DFT results

Calculations on Tb₃CuSnSe₇ in P6₃ with r2SCAN+rVV10 (remark: 4f levels left out) yield a calculated energy gap of 1.4 eV.